r2SCAN gives Hf2Zr2GaSi (C2) an atomic volume of 19 A^3/atom. MS-PBEl gives the (10-10) surface of Sc3Ru2PdIn3 (P-62m) (19.8 Å film) a DOS near E_F (about ±0.2 eV) of 0.702 states/eV per atom. HSE12 predicts that trigonal AlGeO3 (P-31m) has an effective mass of electrons of 0.41 mₑ. HSE06 predicts that In incorporated on the Sn sublattice in rhombohedral NiSnSb (R-3m) (In doping level: 12.5%) has a DOS near E_F (about ±0.4 eV) of 0.380 states/eV per atom. r2SCAN+D3(BJ)-ATM gives a neutral missing Sb atom (site 4 of 5) in rhombohedral ordered InAs0.375Sb0.625 (R3m) (48 atoms per supercell, pure elements as reference) (remark: doubtful: it includes the strain energy of another functional's geometry) a formation enthalpy of 2.5 eV. r2SCAN gives a (110)-oriented film of MoMnAs (film thickness ~8 Å, plane indexed on the ordered lattice, Fe replacing the outermost Mn atoms) a calculated VBM–CBM gap of 0.0 eV. HSE06 predicts that tetragonal AgCu7 (110) (P4/mmm) (thickness t = 9.2 Å) has a work function Φ of 4.2 eV. HSE06 gives rhombohedral ordered MgSe0.5Te0.5 (11-20) (R-3m) (thickness t = 10.0 Å) a calculated lowest direct band-gap energy E_dir of 1.165 eV. r2SCAN gives V substituting for Mn in Sc2MnRh5B2 (P4/mbm) (1 in 4) (remark: not the ground state) a DOS near E_F (about ±0.4 eV) of 0.336 states/eV per atom, a spin polarisation near the Fermi level of 26.31 %, a total magnetic moment per cell of 13.63 μB and a largest on-site spin moment of 4.083 μB. r2SCAN+SOC predicts that Pd incorporated on the Cu sublattice in hexagonal YbCuSb (P63/mmc) (substituted fraction x = 1/8) (remark: doubtful) has a DOS near E_F (about ±0.4 eV) of 3.568 states/eV per atom. LDA predicts that Bi incorporated on the Se sublattice (site 1 of 9) in trigonal ordered Hf0.6Zr0.4S0.2Se1.8 (P3m1) (substituted fraction x = 1/36) (remark: doubtful: the moment doesn't fit the electron count, so bands are partly filled on this k-mesh) has a total magnetic moment per cell of 0.705 μB and a largest on-site spin moment of 0.137 μB. HSE06 predicts that orthorhombic HfZr2Rh3 (001) (Immm) (thickness t = 14.9 Å) (remark: doubtful: it includes the strain energy of another functional's geometry) has a surface formation energy of 1.6 J/m2. MACE-MPA-0 (machine-learned potential) gives a neutral Ga-on-Al antisite defect in tetragonal ordered In0.4Ga0.2Al0.4N (I-4m2) (50 atoms per supercell, pure elements as reference) a formation enthalpy of 1.8 eV. HSE06 gives monoclinic Ir5RhCo8 (C2) (remark: doubtful: it includes the strain energy of another functional's geometry) an alloy formation enthalpy from the Imm2 parent compounds Ir3Co4 and Rh3Co4 of -6.185 meV/atom. optB88-vdW predicts that a neutral Te vacancy (site 1 of 2) in La4IrPdTe2 (P2/m) (32-atom cell, from the pure elements) (remark: doubtful: it includes the strain energy of another functional's geometry) has a formation enthalpy of 3.5 eV. r2SCAN predicts that the (100) surface of IrRh2Zn (I4/mmm) (3.8 Å film) has a work function Φ of 5.0 eV. PBEsol predicts that a neutral vanadium-on-W antisite defect (site 2 of 2) in hexagonal V2W3N5 (P-6m2) (40 atoms per supercell, pure elements as reference) has a formation enthalpy of -2.6 eV. PBEsol predicts that a neutral Zn-on-In antisite defect in tetragonal Au2Zn2In (I4/mmm) (25 atoms per supercell, pure elements as reference) has a formation enthalpy of 0.4 eV. PBEsol gives a neutral Pd-on-Ti antisite in Ti6IrPd (Pm-3) (32-atom cell, from the pure elements) a formation enthalpy of -0.9 eV. r2SCAN gives cubic Au3TaSe4 (P-43m) a calculated widest gap in the density of states around E_F of 0.625 eV and a calculated energy of the lowest unoccupied state relative to the highest occupied state of 0.625 eV. r2SCAN gives monoclinic ScGaO3 (001) (C2/c) (thickness t = 5.3 Å) a VBM depth below vacuum of 6.6 eV. PBEsol gives Ni incorporated on the Co sublattice in rhombohedral Cr2CoGaO6 (R3) (Ni doping level: 14.3%) an a of 4.916 Å, a c lattice constant of 13.34 Å, an average distance from the impurity site to the 6 nearest atoms of 2.003 Å and a ΔV_atom/V_atom of 0.277 %. MGGAC predicts that a (0001) film of NbAu4 (about 12 Å thick ({111} on the underlying cubic axes)) has a calculated VBM–CBM gap of 0.0 eV. r2SCAN gives HfTi3C2N2 (R3m) an a of 3.094 Å, a c lattice constant of 30.12 Å, a D_calc of 7.465 g/cm3, an average nearest-neighbor distance of 2.160 Å and a min. internuclear distance of 2.127 Å.